Computed values

Compound & Space group & System & Theory & Remark & Conduction-band effective mass [m₀] & experiment \\
\hline
CsPuCO$_{5}$ & No. 194 & - & GGA-PBEsol & - & 4.70 & - \\
Sr$_{10}$N$_{4}$SeS$_{3}$ & No. 1 & - & TM & - & 0.28 & - \\
Pb3SnTe3S & Cm & - & GGA-PBEsol & doubtful & 0.13 & - \\
chalcopyrite CdSiP$_{2}$ & - & ε$_{biax}$ = +1.5% in the (001) plane, all other strains zero & LDA & - & 0.35 & - \\
C$_{10}$Br$_{8}$N$_{2}$ & No. 14 & P = 1 GPa & LDA & - & 1.50 & - \\
cubic BaTiO3 & Pm-3m & -0.8% biaxial strain in the (001) plane & LDA & - & 0.56 & unstrained BaTiO3 (phase not stated): electron mass = 10 m_e (smallest effective mass, slightly oxygen-deficient) \\
K$_{4}$CuBr$_{5}$ & No. 160 & - & LDA & doubtful: it relaxed to a cell whose proportions differ from the given one's by over 8% & 0.41 & - \\
Lu$_{2}$InGa$_{2}$N$_{5}$ & No. 107 & - & GGA-PBEsol & doubtful: the gap is so narrow that the bands may be inverted & 0.17 & - \\
Sr2Nb2O7 & Cmc21 & -2.4% uniaxial strain along [001] & GGA-PBEsol & - & 0.84 & - \\
Rb$_{3}$CoH$_{6}$ & No. 225 & - & HSE & - & 0.70 & - \\
ordered InSe$_{0.25}$S$_{0.75}$ & No. 8 & - & rev-vdW-DF2 & - & 0.10 & - \\
WSe$_{2}$ & No. 187 & P = 8 GPa & AK13 & - & 0.55 & - \\
C$_{8}$H$_{6}$N$_{2}$O$_{2}$S$_{4}$ & No. 2 & - & rVV10 & - & 0.92 & - \\
Sr3ZnS4 & P4/mmm & - & r²SCAN & - & 0.29 & - \\
AuCl3 & P21/c & at 4 GPa & LDA & - & 1.93 & - \\
orthorhombic perovskite SrSnO$_{3}$ & No. 62 & - & r2SCAN+D3(BJ)-ATM & - & 0.36 & - \\